Computed values

SnPbNa2F6 in R3 / r2SCAN / formation energy per atom -2.7 eV/atom